Simulation summary

TiNb4B6 (Cmmm)
functional: r²SCAN
states at the Fermi level per eV per atom of its element (Ti 3d): 0.39
states at the Fermi level per eV per atom of its element (Nb 4d): 0.37
states at the Fermi level per eV per atom of its element (B 2p): 0.044

ScZr5P6 (C2/m)
functional: r²SCAN
states at the Fermi level per eV per atom of its element (Sc 3d): 0.42
states at the Fermi level per eV per atom of its element (Zr 4d): 0.68
states at the Fermi level per eV per atom of its element (P 3p): 0.12

MgRh2P (Pnma)
functional: r²SCAN
states at the Fermi level per eV per atom of its element (Rh 4d): 0.43
states at the Fermi level per eV per atom of its element (P 3p): 0.23

orthorhombic ruthenium palladium arsenide (RuPd$_{3}$As$_{2}$) (No. 72)
functional: r²SCAN
states at the Fermi level per eV per atom of its element (Ru 4d): 0.21
states at the Fermi level per eV per atom of its element (Pd 4d): 0.10
states at the Fermi level per eV per atom of its element (As 4s): 0.018
states at the Fermi level per eV per atom of its element (As 4p): 0.098